rSCAN gives Cs2V2TeSSe4 (P1) (remark: doubtful: it includes the strain energy of another functional's geometry) a ΔEf of -0.95 eV atom⁻¹.